HSE06 ΔSCF on r2SCAN+rVV10 geometries gives a surface Hf atom (bonded to 5 O and F, and to Cl of the adsorbate; 3.4 Å below the adsorbate-free surface's top heavy atom) beside intact adsorbed AlCl3 on amorphous HfO2 surface with F at an areal density of 6.7 atoms/nm² (surface concentration Γ = 0.84 nm⁻²) (remark: its lab check passed, but had no case like this; one small patch, and a learned potential made the glass; the surface is metastable, as it has a lower form; its calibration, in a metal, may not carry over; less sure for a transition metal in a compound) a BE(Hf 4f7/2) relative to E_vac of the surface prior to adsorption (single-line experimental calibration) of 22.51 eV.
r2SCAN on HSE06 geometries predicts that N on O's site next to Sb on Sn's site in rutile SnO2 in P42/mnm (charge +1, spin 1/2, about Cs symmetry, nucleus: Sb with 5 O at 1.98 to 2.01 Å and 1 N at 2.07 Å, part of the defect, 2.07 Å from the atom with the most spin) (remark: the isotropic part lacks core polarization; in a test radical the isotropic part was over 25% off the all-electron value) has an A_iso(¹²¹Sb) of -234 MHz and an axial hyperfine parameter b of ¹²¹Sb (A∥ = A_iso + 2b) of -9.70 MHz.
r2SCAN-D4/SMD//B3LYP-D4 gives Ta–O bond breaking mediated by two HF in the Ta2O5 model compound TaO(OH)2-OTaO(OH)2 in water (3 extra explicit H2O, [preassociated etchant] = 1 M, via initial coordination of the entering group to the metal) (remark: this method missed its lab check; no saddle was found, so a constrained structure stands in for it; includes the metal's uptake of water; the metal may hold too few waters; forms with a further bridge, which can be much lower, were left out) a ΔG(isolated reactants → Ta–O cleavage TS4) at 25 °C of -100.6 kJ/mol.
GGA-PBEsol gives AlGaSe3 quintuple layer of α-In2Se3 type (Se-Ga-Se-Al-Se from the top) (geometry optimized from a polar guess, CN 4 metal at the bottom and CN 6 metal at the top) (remark: not checked against measurements; another form is lower than the polar one) a valence band maximum with respect to the top-surface vacuum level of -6.027 eV and an E_CBM w.r.t. the vacuum above the top surface of -4.982 eV.
RPBE predicts that diffusion of O along the Mo(110)–TaN(0001) coincidence boundary, with N-terminated WC-type TaN (15:14 surface unit cells, twist angle 0.4°, in-plane strain in TaN of 1.4% and -0.7%) (remark: the same calculation in r2SCAN missed its lab check; an idealized interface; metastable, as the host can rebuild around the defect) has an interstitial O migration energy along [-111] of 2.00 eV and an interstitial O migration energy along [1-12] of 1.66 eV.
PBEsol on HSE06 geometries predicts that the O-Te pair (O(As)–Te(As)) in zinc-blende GaAs in F-43m (charge +1, spin 1/2, about C1 symmetry, nucleus: As with 4 Ga at 2.44 to 2.46 Å, 2.46 Å from the atom with the most spin) (remark: this charge is never the stable one; the isotropic part lacks core polarization; in a test radical the isotropic part was over 25% off the all-electron value) has an isotropic hyperfine coupling to arsenic-75 of 59.0 MHz and a ⁷⁵As anisotropic hyperfine constant b (A∥ = a + 2b) of 11.9 MHz.
HISS + transition-state theory with r2SCAN prefactors gives interstitial H in non-crystalline In-Sn oxide of metal ratio In:Sn = 9:1 (mean across samples) (remark: a learned potential made the glass; the activation energy is too high, to judge by measurements on In-Ga-Zn oxides) a log10 of the defect diffusion coefficient in cm²/s at 100 °C, with the Fermi level at the CBM and trapping at charge -1 of -18.2, a log10 of the defect diffusion coefficient in cm²/s at 200 °C, with the Fermi level at the CBM and trapping at charge -1 of -14.6, a log10 of the defect diffusion coefficient in cm²/s at 300 °C, with the Fermi level at the CBM and trapping at charge -1 of -12.2 and a log10 of the defect diffusion coefficient in cm²/s at 400 °C, with the Fermi level at the CBM and trapping at charge -1 of -10.6.
HSE06 gives oxygen vacancy near the SiO2/Si(111) interface (at a depth of 5.3 Å in amorphous SiO2 from interface 1, 2-fold coordinated by Si) (remark: one site in one model; shallow levels aren't counted) an equilibrium charge state for any Fermi level position in the Si gap of 0.00 e.
r²SCAN gives an O atom (bonded to 3 Ga; 2.70 Å from the defect) at interstitial H (charge -1; as H on metal; nearest metals Ga at 1.5 Å, Zn at 2.0 Å, Ga at 3.0 Å, Ga at 3.3 Å and Ga at 3.3 Å) in a-GaZnO (Ga:Zn = 5:1) (remark: such values missed their lab check; a learned potential made the glass; usually not the lowest form at this charge; includes a lasting rearrangement of the glass) an oxygen-17 quadrupolar coupling C_Q of 6.54 MHz and a quadrupolar asymmetry of 0.24.
rev-vdW-DF2 gives the reaction MoBr4* → MoBr3* + Br* on Si-terminated Mo3Si(110) precovered with 7.4 Br per nm² (1.35 nm² cell) a Mo-Br bond length in the transition state (breaking bond) of 3.41 angstrom, a magnitude of the TS imaginary frequency with the slab atoms held fixed of 50 cm-1, a total net Bader charge of the adsorbed species in the TS geometry of -0.86 e and an E_ZPE(TS) − E_ZPE(IS) of 0.01 eV.
rev-vdW-DF2 predicts that an ordered monolayer of the alcohol C4H10O (R-OH → RO* + ½ H2, R = butyl) on bare Mo(110) substrate (areal density 3.58 nm⁻², 1-molecule supercell) (remark: not checked against measurements) has a per-molecule reaction energy ΔE_r (from the uncoated surface and gaseous reactant, ΔE_r < 0 favorable) of -2.02 eV, an area-normalized reaction energy with respect to the uncoated substrate and the vapor (negative values favorable) of -7.2 eV/nm² and a work function of the unfunctionalized surface of 4.84 eV.
HSE06 gives a Fe-for-Ti substitution (Fe(Ti)) in lead zirconium titanium oxide Pb2ZrTiO6 in R3m (remark: less sure for a partly filled d or f shell; the host's gap is unsure; this method missed its lab check) an ε(-1/+1) − E_v of 0.26 eV and an E_c − ε(-1/+1) of 3.66 eV.
HSE06 ΔSCF on r2SCAN+rVV10 geometries gives a surface Si atom (bonded to 3 C, and to N of the adsorbate; level with the adsorbate-free surface's top heavy atom) beside intact adsorbed pyridine on bare 4H-SiC(11-20) (coverage 0.93 per nm²) a BE(Si 2p3/2) relative to E_vac of the surface prior to adsorption (single-line experimental calibration) of 105.23 eV and a XPS chemical shift of Si 2p3/2 from the substrate component of -0.34 eV.
r2SCAN + T-matrix and Boltzmann transport predicts that a Nb-for-In substitution (Nb(In)) in zinc-blende InAs (charge state +1, 1 unpaired electron, free-carrier scattering neglected, defect concentration 1 × 10²⁰ cm⁻³) (remark: this method missed its lab check on dopants that give free carriers; the defect's scattering is probably a little low; leaves out scattering by the defect's spin or reorientation; the host's gap nearly or wholly closes in this functional; sensitive to a small gap between the defect's levels) has a lattice thermal conductivity κ_L at 300 K including only the force-constant perturbation of the defect of 15.2 W/(m K).
optB86b-vdW on r2SCAN geometries predicts that Cr diffusing by the vacancy mechanism in Zr in P6_3/mmc (Zr-site substitutional–vacancy pair, vacancy also on the Zr site) (remark: not checked against measurements) has a migration barrier within the (001) plane of 0.76 eV, an upper bound on the 3D migration barrier of 0.76 eV, a peak energy of the highest impurity–vacancy exchange step, measured from the most strongly bound impurity–vacancy pair of 0.76 eV and a solute–vacancy binding energy (positive = attractive) of 0.00 eV.
LAK on r2SCAN geometries gives an O atom (bonded to 2 Ga and 1 Zn; 3.80 Å from the defect) at interstitial H (charge -1; as a hydroxyl; nearest metals Zn at 2.4 Å, Zn at 2.6 Å, Zn at 2.6 Å, Zn at 2.6 Å and Zn at 2.7 Å) in a-GaZnO (Ga:Zn = 1:2) (remark: such values missed their lab check; a learned potential made the glass; metals trap two of the electrons, and in HSE06 such forms are almost never as stable as charge +1; includes a lasting rearrangement of the glass) an oxygen-17 quadrupolar coupling C_Q of 4.29 MHz.